At the r2SCAN meta-GGA level, Mg8Ga2Ge (C2/m) shows a DOS at the Fermi level of 0.28 per eV per atom. At the r2SCAN meta-GGA level, Pt2HfGa (Fm-3m) shows a DOS at the Fermi level of 0.47 per eV per atom. According to r2SCAN meta-GGA, Sc2HfSe4 (C2/m) has a DOS at the Fermi level of 0.20 per eV per atom. At the r2SCAN meta-GGA level, V3Ni4Ga2 (P-3m1) shows a DOS at the Fermi level of 0.48 per eV per atom.